Computed values

Formula; Symmetry; System; Method; Remark; Highest zone-center phonon [cm-1]
Ag4 Ti3; I4/mmm, #139; -; PET-OMat-S (machine-learned potential); without LO-TO splitting; 271
As1 Nb1 P1 Ta1; Pc, #7; +1.5% equibiaxial strain in (010); SevenNet-l3i5 (machine-learned potential); without LO-TO splitting; 346
Cu1 Pd1 Sc2; Fm-3m, #225; -; AM05; without LO-TO splitting; 251
Al1 C2 Hf1; P4/mmm, #123; uniaxial [001] strain of -1.2%; PET-MAD-S 1.6 (machine-learned potential); without LO-TO splitting; 747
Ga1 In1 Sc1 Y1; P4mm, #99; -; MACE-MPA-0 (machine-learned potential); without LO-TO splitting; 169
Cr1 Mo3 Ti1 Zr1; R3m, #160; -; PET-OMat-S (machine-learned potential); without LO-TO splitting; 344
In5 N4 P1; R3m, #160; -; GFN1-xTB (tight binding); without LO-TO splitting; 435
Ag6 As2 O6 S1 Se1; R3, #146; -; r²SCAN; without LO-TO splitting; 1043
zincblende cobalt mononitride; -; pressure: 12 GPa; MACE-MPA-0 (machine-learned potential); without LO-TO splitting; 333
dilithium metasilicate; Cc, #9; -; r²SCAN; without LO-TO splitting; 1029
Ca1 Eu1 Mg2 Sr2; I4/mmm, #139; -; r²SCAN; "not the ground state; without LO-TO splitting"; 173
Ga3 Ge4 Pt4 Zn1; P-43m, #215; -; MACE-MPA-0 (machine-learned potential); without LO-TO splitting; 183
S2 Se4 Sn3; P3m1, #156; +1% axial strain along [0001] at fixed cross-section; rVV10; without LO-TO splitting; 290
As1 Cu1 La1; P6_3/mmc, #194; -; GGA-PBEsol; without LO-TO splitting; 244
Cl1 Sb1 Se1; C2/m, #12; -; HSE06+D3; without LO-TO splitting; 242
Cd3 Mg2 S1 Se4; R3m, #160; -; GGA-PBEsol; without LO-TO splitting; 320
Li1 Na3 Se2; P-4m2, #115; -; GGA-PBEsol; without LO-TO splitting; 291
Be1 Te2 Zn1; P-4m2, #115; +1.6% axial strain along [110] at fixed cross-section; GGA-PBEsol; without LO-TO splitting; 461
La2 Si1 Zn1; Fm-3m, #225; -; BLYP; without LO-TO splitting; 183
Hf1 Se2 Te2 Zr1; P-3m1, #164; +0.5% equibiaxial strain in (0001); rVV10; without LO-TO splitting; 214
Sc2S2Se; Immm; -; DFT-LDA; without LO-TO splitting; 339
B2 Bi1 Fe1 O6; R-3, #148; fixed YFeB2O6 cell; PET-OMat-S (machine-learned potential); without LO-TO splitting; 1236
C2 Ge1 Pb2 Sn1; I-4m2, #119; -; PET-OMat-S (machine-learned potential); without LO-TO splitting; 538
Al1 Ga4 N4 Sb1; R3m, #160; -; PET-OMAD-S (machine-learned potential); without LO-TO splitting; 668